NbRuCoAl (Pmmm); LDA; incompressibility 235 GPa
Rh$_7$Cd (Fm$\bar{3}$m); GFN1-xTB (tight binding); incompressibility 181 GPa
Fe$_3$Ir$_{13}$ (Amm2); r²SCAN; incompressibility 319 GPa
Cu$_2$Cr$_2$O$_7$ (C2/m); SevenNet-0 (machine-learned potential) (remark: doubtful: it relaxed to a cell whose proportions differ from the given one's by over 8%); incompressibility 30 GPa